Simulation summary

At the PBE+D3(BJ) level, the (11$\bar{2}$0) surface of CdCaAsBr (P$\bar{6}$m2) (film 4.8 angstroms in thickness) shows an ionization potential of 4.84 eV.
At the HSE06@PBE level, the (110) surface of antifluorite Na$_{2}$S (film 11.6 angstroms in thickness) shows an ionization potential of 5.28 eV.